We ran r2SCAN on a Nb<sub>3</sub>Hf/amorphous ZrO<sub>2</sub> gate stack (remark: a learned potential made the glass) and found that its work function Φ of the detached electrode is 3.743 eV and its unrelaxed W<sub>sep</sub> is 3.580 J m-2. When a crystalline HfTi/amorphous ZrO<sub>2</sub> gate stack, interfacial oxygen 2 nm⁻² is calculated with r2SCAN (remark: a learned potential made the glass), the work function Φ of the detached electrode is 3.932 eV and the unrelaxed W<sub>sep</sub> is 4.357 J m-2. We ran r2SCAN on crystalline Zr3Hf on amorphous ZrO2 with 7 O/nm² between them (remark: a learned potential made the glass) and found that its work function Φ of the detached electrode is 3.581 eV and its unrelaxed W<sub>sep</sub> is 3.308 J m-2. We ran r2SCAN on CrMn on amorphous HfO2 (remark: a learned potential made the glass) and found that its work function Φ of the detached electrode is 4.072 eV and its unrelaxed W<sub>sep</sub> is 3.182 J m-2. When a CuRe/amorphous ZrO<sub>2</sub> gate stack is calculated with r2SCAN (remark: a learned potential made the glass), the work function Φ of the detached electrode is 4.145 eV and the unrelaxed W<sub>sep</sub> is 1.555 J m-2. We ran r2SCAN on a crystalline OsPd/amorphous HfO<sub>2</sub> gate stack (remark: a learned potential made the glass) and found that its work function Φ of the detached electrode is 5.274 eV and its unrelaxed W<sub>sep</sub> is 1.501 J m-2. We ran r2SCAN on a crystalline Ag<sub>3</sub>Ti/amorphous Al<sub>2</sub>O<sub>3</sub> gate stack (remark: a learned potential made the glass) and found that its work function Φ of the detached electrode is 3.950 eV and its unrelaxed W<sub>sep</sub> is 1.907 J m-2. We ran r2SCAN on an AuZr/amorphous ZrO<sub>2</sub> gate stack (remark: a learned potential made the glass) and found that its work function Φ of the detached electrode is 3.464 eV and its unrelaxed W<sub>sep</sub> is 3.421 J m-2. We ran r2SCAN on a crystalline VW/amorphous HfO<sub>2</sub> gate stack, interfacial oxygen 4.5 nm⁻² (remark: a learned potential made the glass) and found that its work function Φ of the detached electrode is 5.361 eV and its unrelaxed W<sub>sep</sub> is 3.386 J m-2. We ran r2SCAN on a crystalline Ru<sub>3</sub>Be/amorphous Al<sub>2</sub>O<sub>3</sub> gate stack, interfacial oxygen 4.5 nm⁻² (remark: a learned potential made the glass) and found that its work function Φ of the detached electrode is 5.481 eV and its unrelaxed W<sub>sep</sub> is 2.093 J m-2. When largely disordered HfPb on amorphous ZrO2 with 2 O/nm² between them is calculated with r2SCAN (remark: a learned potential made the glass), the work function Φ of the detached electrode is 4.018 eV and the unrelaxed W<sub>sep</sub> is 3.390 J m-2. When a RhZn/amorphous ZrO<sub>2</sub> gate stack is calculated with r2SCAN (remark: a learned potential made the glass), the work function Φ of the detached electrode is 4.233 eV and the unrelaxed W<sub>sep</sub> is 1.228 J m-2. We ran r2SCAN on a largely disordered Al<sub>3</sub>Zn/amorphous ZrO<sub>2</sub> gate stack, interfacial oxygen 7 nm⁻² (remark: a learned potential made the glass) and found that its work function Φ of the detached electrode is 4.525 eV. When a crystalline Ti<sub>3</sub>AlN<sub>4</sub>/amorphous ZrO<sub>2</sub> gate stack, interfacial oxygen 7 nm⁻² is calculated with r2SCAN (remark: a learned potential made the glass), the work function Φ of the detached electrode is 6.126 eV. We ran r2SCAN on crystalline HfC on amorphous Al2O3 with 7 O/nm² between them (remark: a learned potential made the glass) and found that its work function Φ of the detached electrode is 4.801 eV. We ran r2SCAN on a crystalline VW/amorphous HfSiO<sub>4</sub> gate stack, interfacial oxygen 7 nm⁻² (remark: a learned potential made the glass) and found that its work function Φ of the detached electrode is 5.338 eV and its unrelaxed W<sub>sep</sub> is 1.501 J m-2. When crystalline Mo3TiC4 on amorphous ZrO2 is calculated with r2SCAN (remark: a learned potential made the glass), the work function Φ of the detached electrode is 3.971 eV and the unrelaxed W<sub>sep</sub> is 1.271 J m-2. We ran r2SCAN on an Os<sub>3</sub>Y/amorphous HfO<sub>2</sub> gate stack (remark: a learned potential made the glass) and found that its work function Φ of the detached electrode is 3.097 eV and its unrelaxed W<sub>sep</sub> is 3.533 J m-2. When a crystalline AlW/amorphous Al<sub>2</sub>O<sub>3</sub> gate stack, interfacial oxygen 4.5 nm⁻² is calculated with r2SCAN (remark: a learned potential made the glass), the work function Φ of the detached electrode is 4.644 eV and the unrelaxed W<sub>sep</sub> is 2.305 J m-2. We ran r2SCAN on Zn3Mo on amorphous HfO2 (remark: a learned potential made the glass) and found that its work function Φ of the detached electrode is 4.118 eV and its unrelaxed W<sub>sep</sub> is 1.109 J m-2. We ran r2SCAN on a crystalline Nb<sub>3</sub>TiC<sub>4</sub>/amorphous Al<sub>2</sub>O<sub>3</sub> gate stack, interfacial oxygen 4.5 nm⁻² (remark: a learned potential made the glass) and found that its work function Φ of the detached electrode is 4.966 eV. When crystalline MoNbC2 on amorphous HfO2 with 4.5 O/nm² between them is calculated with r2SCAN (remark: a learned potential made the glass), the work function Φ of the detached electrode is 5.297 eV. We ran r2SCAN on a largely disordered Be<sub>3</sub>Mg/amorphous Al<sub>2</sub>O<sub>3</sub> gate stack, interfacial oxygen 7 nm⁻² (remark: a learned potential made the glass) and found that its work function Φ of the detached electrode is 3.490 eV. When an In<sub>3</sub>Zr/amorphous Al<sub>2</sub>O<sub>3</sub> gate stack is calculated with r2SCAN (remark: a learned potential made the glass), the work function Φ of the detached electrode is 3.968 eV and the unrelaxed W<sub>sep</sub> is 0.689 J m-2. We ran r2SCAN on a crystalline NbZr/amorphous ZrO<sub>2</sub> gate stack, interfacial oxygen 4.5 nm⁻² (remark: a learned potential made the glass) and found that its work function Φ of the detached electrode is 3.413 eV and its unrelaxed W<sub>sep</sub> is 3.186 J m-2. We ran r2SCAN on a largely disordered CaW/amorphous HfO<sub>2</sub> gate stack, interfacial oxygen 2 nm⁻² (remark: a learned potential made the glass) and found that its work function Φ of the detached electrode is 2.827 eV and its unrelaxed W<sub>sep</sub> is 3.355 J m-2. When a crystalline V/amorphous ZrO<sub>2</sub> gate stack, interfacial oxygen 7 nm⁻² is calculated with r2SCAN (remark: a learned potential made the glass), the work function Φ of the detached electrode is 3.421 eV and the unrelaxed W<sub>sep</sub> is 1.914 J m-2. When a largely disordered W<sub>3</sub>Ba/amorphous Al<sub>2</sub>O<sub>3</sub> gate stack, interfacial oxygen 7 nm⁻² is calculated with r2SCAN (remark: a learned potential made the glass), the work function Φ of the detached electrode is 2.429 eV. We ran r2SCAN on a crystalline MoNi/amorphous Al<sub>2</sub>O<sub>3</sub> gate stack, interfacial oxygen 2 nm⁻² (remark: a learned potential made the glass) and found that its work function Φ of the detached electrode is 4.660 eV and its unrelaxed W<sub>sep</sub> is 2.366 J m-2. When a largely disordered Al<sub>3</sub>Ru/amorphous HfO<sub>2</sub> gate stack, interfacial oxygen 4.5 nm⁻² is calculated with r2SCAN (remark: a learned potential made the glass), the work function Φ of the detached electrode is 4.641 eV. When a crystalline MoVN<sub>2</sub>/amorphous ZrO<sub>2</sub> gate stack, interfacial oxygen 4.5 nm⁻² is calculated with r2SCAN (remark: a learned potential made the glass), the work function Φ of the detached electrode is 5.930 eV. We ran r2SCAN on a Ga<sub>3</sub>Ag/amorphous Al<sub>2</sub>O<sub>3</sub> gate stack (remark: a learned potential made the glass) and found that its work function Φ of the detached electrode is 4.207 eV and its unrelaxed W<sub>sep</sub> is 0.802 J m-2.